DFT results

Q: What does DFT (PBEsol) give for C49-TiSi2?
A: The mean density of states in a window of roughly ±0.4 eV centred on EF is 0.284 states/eV per atom.

Q: What does DFT (r2SCAN) give for Ga on the Ge site (site 1 of 4) in Ge4C (space group P-1) (1 in 24)?
A: The mean density of states in a window of roughly ±0.4 eV centred on EF is 0.095 states/eV per atom.

Task: estimate the DFT-LDA result for SrZrCu10 (space group Pmmm).
Answer: mean density of states in a window of roughly ±0.4 eV centred on EF 0.550 states/eV per atom

Task: estimate the DFT (r2SCAN) result for Sb on the P site (4-fold site) in Sr2Cu4GeP3 (space group P-4m2) (1 in 12).
Answer: mean density of states in a window of roughly ±0.4 eV centred on EF 0.288 states/eV per atom